DFT results

[r²SCAN] amorphous indium zinc oxide with an atomic In:Zn ratio of 1:2, O atom (bonded to 1 In and 3 Zn; 2.85 Å from the defect) at an O vacancy holding one H (charge -1; as H on metal; the missing O was bonded to 1 In and 3 Zn; nearest metals Zn at 1.9 Å, Zn at 2.1 Å, In at 2.3 Å, Zn at 2.4 Å and Zn at 2.8 Å) (remark: such values missed their lab check; a learned potential made the glass; it may ionize in a larger cell; metals trap two of the electrons, and in HSE06 such forms are almost never as stable as charge +1): ¹⁷O C_Q = -1.47 MHz, asymmetry η_Q of the quadrupole coupling tensor = 0.57
[r²SCAN] In-Ga-Zn oxide (amorphous, 2:3:1 metal atomic ratio), O atom (bonded to 1 In, 2 Ga and 1 Zn; 3.90 Å from the defect) at interstitial H (charge -1; as H on metal; nearest metals Zn at 1.7 Å, Zn at 2.0 Å, In at 2.4 Å, In at 2.8 Å and Ga at 3.6 Å) (remark: such values missed their lab check; a learned potential made the glass; usually not the lowest form at this charge; includes a lasting rearrangement of the glass): ¹⁷O C_Q = 1.46 MHz, asymmetry η_Q of the quadrupole coupling tensor = 0.65
[LAK on r2SCAN geometries] amorphous indium zinc oxide with an atomic In:Zn ratio of 2:1, O atom (bonded to 3 In at 2.04 to 2.09 Å) (the lower in coupling of 2 such), non-defective cell, melt-quench realization 3 (remark: such values missed their lab check; a learned potential made the glass): ¹⁷O C_Q = 4.63 MHz
[r²SCAN] In-Ga-Zn oxide (amorphous, 3:1:1 metal atomic ratio), O atom (bonded to 4 In; 3.97 Å from the defect) at an O vacancy (charge +2; the missing O was bonded to 4 In; nearest metals In at 2.2 Å, In at 2.4 Å, In at 2.5 Å, In at 2.8 Å and Zn at 3.3 Å) (remark: such values missed their lab check; a learned potential made the glass; includes a lasting rearrangement of the glass): ¹⁷O C_Q = -1.95 MHz, asymmetry η_Q of the quadrupole coupling tensor = 0.65
[HSE06 on r2SCAN geometries] amorphous In-Ga-Zn oxide (In:Ga:Zn = 3:2:1), O atom (bonded to 3 In and 1 Zn; 2.86 Å from the defect) at an O vacancy (charge 0; the missing O was bonded to 1 In, 1 Ga and 1 Zn; nearest metals In at 1.8 Å, Ga at 2.5 Å, Zn at 2.6 Å, Zn at 2.7 Å and In at 3.3 Å) (remark: such values missed their lab check; a learned potential made the glass; it may ionize in a larger cell): ¹⁷O C_Q = 3.32 MHz
[LAK on r2SCAN geometries] amorphous indium zinc oxide with an atomic In:Zn ratio of 1:1, O atom (bonded to 4 In; 2.76 Å from the defect) at an O vacancy holding two H (charge +2; as one H on metal and a hydroxyl; the missing O was bonded to 3 In and 1 Zn; nearest metals Zn at 1.8 Å, In at 2.2 Å, In at 2.3 Å, In at 2.8 Å and In at 3.0 Å) (remark: such values missed their lab check; a learned potential made the glass): ¹⁷O C_Q = -1.99 MHz
[LAK on r2SCAN geometries] amorphous indium zinc oxide with an atomic In:Zn ratio of 5:1, O atom (bonded to 2 In and 1 Zn at 1.85 to 2.04 Å), non-defective cell, melt-quench realization 4 (remark: such values missed their lab check; a learned potential made the glass): ¹⁷O C_Q = 4.55 MHz
[LAK on r2SCAN geometries] amorphous indium gallium oxide with an atomic In:Ga ratio of 1:1, O atom (bonded to 1 In and 2 Ga at 1.87 to 2.12 Å), non-defective cell, melt-quench realization 7 (remark: such values missed their lab check; a learned potential made the glass): ¹⁷O C_Q = 3.81 MHz
[r2SCAN with semicore states] In-Ga-Zn oxide (amorphous, 1:4:1 metal atomic ratio), O atom (bonded to 2 Ga and 1 Zn at 1.82 to 1.93 Å), non-defective cell, melt-quench realization 8 (remark: such values missed their lab check; a learned potential made the glass): ¹⁷O C_Q = 4.30 MHz
[r²SCAN] amorphous In-Ga oxide (In:Ga = 1:5), O atom (bonded to 2 In and 1 Ga; to 2 In and 2 Ga without the defect; 2.38 Å from the defect) at an O vacancy holding one H (charge +1; as H on metal; the missing O was bonded to 3 Ga; nearest metals Ga at 2.0 Å, Ga at 2.1 Å, Ga at 2.2 Å, In at 3.5 Å and In at 3.7 Å) (remark: such values missed their lab check; a learned potential made the glass): ¹⁷O C_Q = -5.47 MHz, asymmetry η_Q of the quadrupole coupling tensor = 0.57
[r²SCAN] amorphous indium zinc oxide with an atomic In:Zn ratio of 1:5, O atom (bonded to 1 In and 3 Zn; 2.93 Å from the defect) at interstitial H (charge +1; as a hydroxyl; nearest metals Zn at 2.4 Å, Zn at 2.4 Å, Zn at 2.6 Å, Zn at 2.6 Å and In at 2.7 Å) (remark: such values missed their lab check; a learned potential made the glass): ¹⁷O C_Q = 1.14 MHz, asymmetry η_Q of the quadrupole coupling tensor = 0.66
[LAK on r2SCAN geometries] amorphous indium gallium oxide with an atomic In:Ga ratio of 2:1, O atom (bonded to 2 In and 1 Ga at 1.87 to 2.19 Å), non-defective cell, melt-quench realization 5 (remark: such values missed their lab check; a learned potential made the glass): ¹⁷O C_Q = 4.18 MHz
[HSE06 on r2SCAN geometries] In-Ga-Zn oxide (amorphous, 2:1:3 metal atomic ratio), O atom (bonded to 2 In and 1 Zn; to 3 In and 1 Zn without the defect; 3.09 Å from the defect) at interstitial H (charge -1; as H on metal; nearest metals Zn at 1.7 Å, In at 1.9 Å, Zn at 2.9 Å, Zn at 3.4 Å and Ga at 3.5 Å) (remark: such values missed their lab check; a learned potential made the glass; usually not the lowest form at this charge; includes a lasting rearrangement of the glass): ¹⁷O C_Q = 3.75 MHz
[r²SCAN] In-Ga-Zn oxide (amorphous, 5:1:6 metal atomic ratio), O atom (bonded to 1 In, 1 Ga and 1 Zn; to 2 In, 1 Ga and 1 Zn without the defect; 1.80 Å from the defect) at interstitial H (charge -1; as a hydroxyl; nearest metals Ga at 2.4 Å, In at 2.5 Å, Ga at 2.5 Å, Zn at 2.6 Å and Zn at 2.6 Å) (remark: such values missed their lab check; a learned potential made the glass; it may ionize in a larger cell; metals trap two of the electrons, and in HSE06 such forms are almost never as stable as charge +1; includes a lasting rearrangement of the glass): ¹⁷O C_Q = 3.38 MHz, asymmetry η_Q of the quadrupole coupling tensor = 0.14
[r2SCAN with semicore states] amorphous In-Zn oxide (In:Zn = 1:3), O atom (bonded to 1 In and 3 Zn at 1.95 to 2.25 Å), defect-free, quenched sample 7 (remark: such values missed their lab check; a learned potential made the glass): ¹⁷O C_Q = -2.60 MHz
[LAK on r2SCAN geometries] amorphous indium gallium oxide with an atomic In:Ga ratio of 1:2, O atom (bonded to 1 In and 2 Ga; to 2 In and 2 Ga without the defect; 3.26 Å from the defect) at interstitial H (charge -1; as a hydroxyl; nearest metals Ga at 2.5 Å, In at 2.6 Å, Ga at 2.8 Å, In at 2.9 Å and Ga at 2.9 Å) (remark: such values missed their lab check; a learned potential made the glass; metals trap two of the electrons, and in HSE06 such forms are almost never as stable as charge +1; includes a lasting rearrangement of the glass): ¹⁷O C_Q = 3.91 MHz